DFT results

At the GGA-PBEsol level, a Nb substitutional (NbGe) in diamond-cubic Ge (Fd-3m) (net charge +1, off-centre Nb in the optimised geometry, akin to an interstitial with an adjacent vacancy) (remark: rough, as its electronic state depends on the k-points; the host's gap nearly or wholly closes in this functional; rough, as an atom is too loosely held to be harmonic; the force constants are rough; sensitive to a small gap between the defect's levels) shows an on-site force constant of Nb (softest direction) of 11.1 eV/Å², an on-site force constant of Nb (intermediate direction) of 13.3 eV/Å² and an on-site force constant of Nb (stiffest direction) of 14.8 eV/Å².